r2SCAN+rVV10//rev-vdW-DF2 predicts that the reaction CH2OH* → CH2* + OH* on Mo(110) (remark: not checked against measurements) has a reaction energy (each species adsorbed separately) of -1.83 eV.

rev-vdW-DF2//r2SCAN+rVV10 gives the etch step *RuO2F + *F → RuO2F2(g) (the Ru is an adatom, and takes F from the terrace) on Ru(0001) at a terrace loading of 4.0 F/nm² (1.01 nm² cell) (remark: not checked against measurements; its electronic state is in doubt; the path was followed in a higher electronic state) a reaction energy (to the adsorbed products, before desorption) of 0.54 eV and a desorption energy of the gaseous product of 4.44 eV.